InAs (#216), biaxial tension, εxx = εyy, σzz = 0, z ⊥ (111)
functional: RPBE
remark: not checked against measurements
ideal biaxial tensile strength σid (first peak in true stress): 7.46 GPa
biaxial engineering strain at peak stress: 20 %